W2MoS3Se3 (No. 8) (-0.8% isotropic strain within the (001) plane) was studied in PET-OMat-S+D3(BJ) (machine-learned potential), where its volume equals 18.5 Å³/atom.